DFT results

Zn2Mn2SeTe3 (P3m1, no. 156) was studied in WC, where its atomic volume equals 22.2 Å^3/atom.
Within DFT (r2SCAN), Ga4As2N3Sb3 (Cm, no. 8) is found to have an atomic volume of 20.4 Å^3/atom.
Within PBE+D3(BJ), Sn2S3Se (Cm, no. 8) (ordered Cm structure with 33% unlike-atom pairs) is found to have an atomic volume of 23.4 Å^3/atom.
Within DFT (r2SCAN), CsRbPdIBr5 (Imm2, no. 44) is found to have an atomic volume of 34.8 Å^3/atom.